Simulation summary

PBEsol run on KTaO3 in C2/m finished: density = 5.666 g/cm³, mean distance to the nearest neighbour = 2.060 Å, lattice constant a = 9.589 Å, lattice constant b = 8.451 Å, lattice constant c = 7.784 Å, β of the conventional cell = 94.96 °; vs experiment: KTaO3 (cubic perovskite, Pm-3m): density 7.022 g/cm³ (calculated from crystal structure)
r²SCAN run on C3Ge in P-4m2, No. 115 finished: density = 5.250 g/cm³, mean distance to the nearest neighbour = 1.723 Å, mean distance from C to its 4 nearest neighbours = 1.743 Å, mean distance from Ge to its 4 nearest neighbours = 1.900 Å
PBEsol run on N6NbTa3V2 in P321, No. 150 finished: density = 10.78 g/cm³, mean distance to the nearest neighbour = 2.047 Å, lattice constant a = 5.102 Å, lattice constant c = 5.614 Å, mean distance from Nb to its 3 nearest neighbours = 2.026 Å, mean distance from V to its 3 nearest neighbours = 2.096 Å
PBEsol run on AgPt in P4/mmm, No. 123 finished: density = 16.01 g/cm³, mean distance to the nearest neighbour = 2.750 Å, mean distance from Pt to its 12 nearest neighbours = 2.814 Å, mean distance from Ag to its 12 nearest neighbours = 2.814 Å
r²SCAN run on Ge3Sb2Se2STe3 in Cm finished: density = 5.404 g/cm³, mean distance to the nearest neighbour = 2.632 Å, lattice constant a = 13.13 Å, lattice constant b = 5.928 Å, lattice constant c = 8.780 Å, β of the conventional cell = 111.5 °
PBE run on In2S2Te in C2, No. 5 finished: density = 5.335 g/cm³, mean distance to the nearest neighbour = 2.645 Å, lattice constant a = 12.00 Å, lattice constant b = 6.981 Å, lattice constant c = 7.341 Å, β of the conventional cell = 121.5 °
PBEsol run on AlAs2In3P2 in Fmm2, No. 42 finished: density = 4.778 g/cm³, mean distance to the nearest neighbour = 2.469 Å, lattice constant a = 8.295 Å, lattice constant b = 8.323 Å, lattice constant c = 11.74 Å, mean distance from In to its 4 nearest neighbours = 2.587 Å
r²SCAN run on FH7Sr4 in P-43m, No. 215 finished: density = 3.128 g/cm³, mean distance to the nearest neighbour = 2.527 Å, lattice constant a = 5.847 Å, mean distance from F to its 4 nearest neighbours = 2.516 Å, mean distance from H to its 4 nearest neighbours = 2.534 Å
PBEsol run on NbGe2 (niobium digermanide) in P6222, No. 180 finished: density = 8.321 g/cm³, mean distance to the nearest neighbour = 2.658 Å, lattice constant a = 4.938 Å, lattice constant c = 6.753 Å, mean distance from Nb to its 10 nearest neighbours = 2.779 Å; vs experiment: density 8.295 g/cm³ (CrSi2 type, X-ray density), a = 4.957 Å (CrSi2 type)
LDA run on GeLi4O10Si3 in P1, No. 1 finished: density = 2.821 g/cm³, mean distance to the nearest neighbour = 1.685 Å, lattice constant a = 4.773 Å, lattice constant b = 5.780 Å, lattice constant c = 7.893 Å, mean distance from Si to its 4 nearest neighbours = 1.629 Å
PBEsol run on MgO12Sn2Zn9 in P31m, No. 157 finished: density = 5.629 g/cm³, mean distance to the nearest neighbour = 1.997 Å, lattice constant a = 5.688 Å, lattice constant c = 10.97 Å, mean distance from Mg to its 4 nearest neighbours = 2.024 Å, mean distance from Sn to its 4 nearest neighbours = 2.270 Å
PBEsol run on Cl3Cs2I3Pb2 in Pmmm, No. 47 finished: density = 4.612 g/cm³, mean distance to the nearest neighbour = 3.162 Å, lattice constant a = 5.581 Å, lattice constant b = 6.295 Å, lattice constant c = 11.96 Å, mean distance from I to its 2 nearest neighbours = 3.169 Å
PBEsol run on Al4GaInP6 in Cm, No. 8 finished: density = 3.131 g/cm³, mean distance to the nearest neighbour = 2.374 Å, lattice constant a = 6.769 Å, lattice constant b = 11.73 Å, lattice constant c = 6.768 Å, β of the conventional cell = 109.3 °
PBEsol run on In3O6Sc in R32, No. 155 finished: density = 6.447 g/cm³, mean distance to the nearest neighbour = 2.104 Å, lattice constant a = 5.462 Å, lattice constant c = 29.03 Å, mean distance from Sc to its 6 nearest neighbours = 2.131 Å
PBEsol run on CoNi3Si4 in Pm, No. 6 finished: density = 6.154 g/cm³, mean distance to the nearest neighbour = 2.257 Å, lattice constant a = 5.105 Å, lattice constant b = 3.276 Å, lattice constant c = 11.21 Å, β of the conventional cell = 90.03 °
PBEsol run on GeFe2O4 in Fd-3m finished: density = 5.682 g/cm³, mean distance to the nearest neighbour = 1.875 Å, lattice constant a = 8.342 Å, mean distance from Ge to its 4 nearest neighbours = 1.786 Å; vs experiment: density 5.51 g/cm³ (spinel, calculated from cell), a = 8.411 Å (spinel, normal spinel)